Simulation summary

## W3TaNb2Pt6 in C2/m
SCAN results
remark: doubtful: it includes the strain energy of another functional's geometry
E_mix (ref. WNbPt2 and WTaPt2, both Cmmm): -0.919 meV/atom